1. Na2Pb2S3 in C2/m, monoclinic: r2SCAN+rVV10 formation enthalpy -0.9 eV atom⁻¹